DFT results

FeRu (space group Cmmm) (pressure: 4 GPa) was studied in DFT (PBE), where its volume per atom equals 13.0 Å3/atom.